Simulation summary

Compound & Space group & Method & Result \\
\hline
Ba2SiN2 & Cmce & DFT (r2SCAN) & density of electronic states at ε$_{F}$ 0.087 per eV per atom \\
Y2Si(PO4)2(P2O7) & P21212 & hybrid DFT (HSE06) & calculated minimum direct band gap 7.72 eV; calculated SOC-corrected band gap 7.56 eV \\